Within r2SCAN, against HSE06's band edges, interstitial F in LaAl3O6 (space group C2/c) is found to have a defect's donor level, below the conduction-band bottom of 4.49 eV, a defect's acceptor level, above the valence-band top of 1.22 eV and a defect's deepest level, from the nearer band edge of 1.22 eV. Within HSE06, Ag4Bi2O5 (space group Pnna, no. 52) is found to have a calculated least direct gap of 2.91 eV. Cd3V2O8 (space group P21) was studied in HSE06, where its calculated band gap equals 4.36 eV. Within HSE06, SrGaAlS4 (space group Fddd) is found to have a calculated band gap of 4.21 eV. The (105) surface of TmFe2B2 (space group I4/mmm) was studied in r2SCAN, where its work function equals 3.15 eV. Within r2SCAN, the (110) surface of InRuO4 (space group P2/c) is found to have a surface energy of 1.29 J/m2. Within r2SCAN, the (001) Mg2Rh3Si surface (space group Cmmm, no. 65) is found to have a surface energy of 1.96 J/m2. Within r2SCAN, the (130) BiCd7Hg8O16 surface (space group C2/m, no. 12) is found to have a surface energy of 0.43 J/m2.